Simulation summary

[scalar-relativistic r2SCAN] single gas-phase pair of neutral Li and Sc atoms, lowest-energy spin-unrestricted solution found (remark: spin-contaminated, so the true ground state's may differ): net number of unpaired spins (2 Å apart) = 2, net number of unpaired spins (2.2 Å apart) = 2, net number of unpaired spins (2.4 Å apart) = 2
[scalar-relativistic MP2] single gas-phase pair of neutral Fe and Tc atoms, lowest-energy spin-unrestricted solution found (remark: unlike r2SCAN's): net number of unpaired spins (1.4 Å apart) = 3, net number of unpaired spins (1.6 Å apart) = 1
[scalar-relativistic CCSD(T)] single gas-phase pair of neutral Cs and Re atoms, lowest-energy spin-unrestricted solution found (remark: less sure, as one determinant describes the pair poorly; unlike r2SCAN's): net number of unpaired spins (2 Å apart) = 2, net number of unpaired spins (2.2 Å apart) = 2
[scalar-relativistic r2SCAN] single gas-phase pair of neutral Ar and Cs atoms, lowest-energy spin-unrestricted solution found: net number of unpaired spins (0.7 Å apart) = 1, net number of unpaired spins (0.8 Å apart) = 1, net number of unpaired spins (0.9 Å apart) = 1, net number of unpaired spins (1 Å apart) = 1, net number of unpaired spins (1.1 Å apart) = 3, net number of unpaired spins (1.2 Å apart) = 3